Computed values

CaGe2O5 (space group Pbam)
functional: r2SCAN
maximum directional lattice thermal conductivity at 300 K from the Boltzmann transport equation with r2SCAN: 11.97 W/(m K)

GeSi7 (space group No. 166)
functional: r2SCAN
formation energy: 0.00 eV/atom